DFT results

With DD-PBE0 on HSE06 geometries, we obtain for hydrogen in an interstitial position adjacent to aluminum at the zirconium position in monoclinic ZrO2 (charge -1, spin 1/2, about C1 symmetry, nucleus: Zr with 7 O at 2.03 to 2.31 Å, 3.92 Å from the atom with the most spin) (remark: hardly checked against measurements for such a metal; this charge is never the stable one; the orbital term is left out, and may be large; the isotropic part lacks core polarization) a ⁹¹Zr anisotropic hyperfine coupling constant b (A∥ = a + 2b) of 0.93 MHz.
With DD-PBE0 on HSE06 geometries, we obtain for tantalum at the hafnium position adjacent to aluminum at the zirconium position in ordered Hf0.5Zr0.5O2 (space group Pc) (polar orthorhombic phase, Hf and Zr in alternate (001) planes, charge -1, spin 1/2, about C1 symmetry, nucleus: Zr with 7 O at 2.05 to 2.31 Å, 3.43 Å from the atom with the most spin) (remark: hardly checked against measurements for such a metal; the isotropic part lacks core polarization) a ⁹¹Zr anisotropic hyperfine coupling constant b (A∥ = a + 2b) of 0.31 MHz.